When Zn_Si in zinc-blende SiGe (ordered alloy, charge state -2) is calculated with DFT-r2SCAN (remark: such values missed their lab check; one k-point can split like atoms by about 0.3 eV), the initial-state Ge 2p binding-energy shift from the perfect crystal (mean over 4 atoms 2.4 Å from the defect's centre) is -1.19 eV. We ran DFT-r2SCAN on Si_Ge–O_i in Ge (using measured cell parameters, net charge 0) (remark: such values missed their lab check; one k-point can split like atoms by about 0.3 eV) and found that its initial-state Ge 2p binding-energy shift from the perfect crystal (one atom 3.9 Å from the defect's centre) is -0.06 eV, its initial-state Ge 2p binding-energy shift from the perfect crystal (one atom 4.2 Å from the defect's centre) is 0.06 eV, its initial-state Ge 2p binding-energy shift from the perfect crystal (one atom 4.3 Å from the defect's centre) is 0.06 eV, its initial-state Ge 2p binding-energy shift from the perfect crystal (one atom 4.4 Å from the defect's centre) is -0.15 eV, its initial-state Ge 2p binding-energy shift from the perfect crystal (mean over 2 atoms 4.5 Å from the defect's centre) is -0.04 eV and its initial-state Ge 2p binding-energy shift from the perfect crystal (mean over 2 atoms 5.9 Å from the defect's centre) is -0.08 eV.